First-principles data

the Al4CrHf (001) surface (Pmma) (19.7 Å thick film) was studied in MACE-MPA-0 (machine-learned potential), where its surface energy equals 1.23 J/m².
Sc substituting for Zr in Ba2ZrTiO6 (Fm-3m) (1 in 4) was studied in N12 (remark: doubtful: it includes the strain energy of another functional's geometry), where its substitution energy equals 2.31 eV.
the AuSn (100) surface (Pnma) (8.7 Å thick film) was studied in TM, where its work function equals 4.34 eV.
Br4MnPb (P2/m) was studied in LDA, where its net moment equals 0.83 μB per atom.
Au6Cu5 (Immm) was studied in r2SCAN, where its density of states within about 0.4 eV of the Fermi level equals 0.276 states/eV per atom.
Within r²SCAN+D3(BJ), a 2D form of Br6CdV2 (C2/m) (2L) (remark: not the ground state) is found to have a calculated band gap of 2.08 eV.
Within HSE06, Ga replacing Mo in scheelite-type strontium molybdate(VI) (I4_1/a) (1/4 substitution) (remark: doubtful: it includes the strain energy of another functional's geometry) is found to have a substitution energy of 8.50 eV.
Within r²SCAN+SOC, a neutral missing Mo atom (next to 4 Al, 9 Mo and 1 Ti) in Al2Mo5Ti (R-3m) (32 atoms/cell) is found to have a density of states within about 0.4 eV of the Fermi level of 0.774 states/eV per atom.
Within HSE06, Pb replacing In (10-fold site) in Ag4In5 (C2/m) (1/15 substitution) (remark: doubtful: it includes the strain energy of another functional's geometry) is found to have a substitution energy of 0.07 eV.
Within r²SCAN+SOC, the (100) surface of Sc5SeS5 (C2/m) (16.4 Å film) (remark: doubtful: it includes the strain energy of another functional's geometry) is found to have a surface energy of 1.53 J/m².
Within PBEsol+SOC, a neutral missing Hf atom in HfO4Zn2 (Imma) (28 atoms/cell) is found to have a net spin moment of the cell of 3.998 μB, a largest spin moment on one atom of 0.604 μB and a largest orbital moment on one atom, in size of 0.005 μB.
Within PBEsol, In substituting for Sn (next to 1 Ge, 1 Si and 2 Sn) in Sn3Ge3Si2 (Pm) (1 in 12) is found to have a substitution energy of 0.17 eV.
A neutral missing Sn atom in MnO8SbSn2 (Cmmm) (24-atom simulation cell, with respect to the elemental phases) was studied in HSE06 (remark: doubtful: it includes the strain energy of another functional's geometry), where its defect formation energy equals 11.23 eV.
Cl substituting for C in Nb2GaC MAX phase (P63/mmc) (1 in 8) was studied in TM, where its density of states within about 0.4 eV of the Fermi level equals 0.475 states/eV per atom.
Within HSE06, the As2InRbZn (100) surface (C2/m) (13.5 Å thick film) is found to have a surface energy of 0.37 J/m².
S replacing O (site 1 of 2) in Bi2CdO6Pb (R3) (1/24 substitution) was studied in HISS, where its calculated widest gap near the Fermi level equals 3.133 eV and its calculated gap between filled and empty levels equals 3.133 eV.
Within r2SCAN, AlAu2Ga3Ti2 (Fmmm) is found to have a volume of 15.8 Å³ per atom.
The (0001) surface of Ta2Mo5 (R-3m) (6.4 Å film) was studied in MACE-MPA-0 (machine-learned potential), where its surface energy equals 3.05 J/m².
Si2CGe (Cm) was studied in PBEsol, where its volume equals 16.1 Å³ per atom.
Ca replacing Nb in NbRh3 (Pm-3m) (25% Ca substitution) was studied in AM05, where its density of states within about 0.4 eV of the Fermi level equals 0.857 states/eV per atom.
the AgSn (101) surface (I4/m) (8.9 Å thick film) was studied in N12, where its work function equals 3.92 eV.
Within HSE06, Cl replacing O (next to 1 Mg and 2 Ni) in Mg2Ni3O8 (C2/m) (1/16 substitution) (remark: doubtful: it includes the strain energy of another functional's geometry) is found to have a substitution energy of 1.17 eV.
Sc replacing Ti in L12 Pd3Ti (Pm-3m) (11.1% Sc substitution) was studied in r²SCAN-L (remark: doubtful: the average over energy may be far from the value at the Fermi level itself, and can even change the other way), where its density of states within about 0.4 eV of the Fermi level equals 0.604 states/eV per atom.
the Au2CuGaSc4 (11-20) surface (R-3m) (11.7 Å thick film) was studied in r2SCAN, where its surface energy equals 1.26 J/m².
Within r2SCAN, Bi replacing Te (next to 1 La, 3 Na and 2 Sb) in LaNa2SbTe4 (P2/m) (1/16 substitution) is found to have a lattice constant a of 7.860 Å, a lattice constant b of 4.550 Å, a lattice constant c of 7.978 Å, a mean distance from the doped site to its 6 nearest neighbours of 3.323 Å and a change in volume per atom of 0.886 %.
Within rVV10, a sheet of HfZr3S8 (R-3m) (3 layers) is found to have an electron affinity of 5.48 eV.
Within PET-OMat-S (machine-learned potential), Ba3Co2CuLa6 (P-31m) is found to have a bulk modulus of 18 GPa.
A (100) film of Zr3Ta2C5 (about 14 Å thick ({211} on the underlying cubic axes)) was studied in HISS, where its density of states within about 0.2 eV of the Fermi level equals 0.286 states/eV per atom.
Within r²SCAN+rVV10, TaTiFe (Imma) is found to have a calculated band gap of 0.00 eV.
Ta replacing Zn in wurtzite zinc monoselenide (P6_3mc) (6.25% Ta substitution) was studied in HSE06, where its calculated widest gap near the Fermi level equals 1.348 eV, its calculated gap between filled and empty levels equals 0.370 eV, its net spin moment of the cell equals 3 μB and its largest spin moment on one atom equals 1.577 μB. Experiment gives undoped ZnSe (wurtzite, P63mc) a band gap of 2.8 eV.
The (010) facet of paolovite (Pd2Sn) (6.5 Å thick film) was studied in r2SCAN, where its work function equals 4.61 eV.
As replacing Sb in Sb2Se5Sn2 (P-3m1) (1/8 substitution) was studied in HSE06 (remark: doubtful: it includes the strain energy of another functional's geometry), where its substitution energy equals 0.52 eV.